Simulation summary

formula	symmetry	functional	remark	formation energy from the elements [eV atom⁻¹]
ordered Cs$_{0.75}$Rb$_{0.25}$Br	Cmmm, orthorhombic	LDA	doubtful: it includes the strain energy of another functional's geometry	-2.0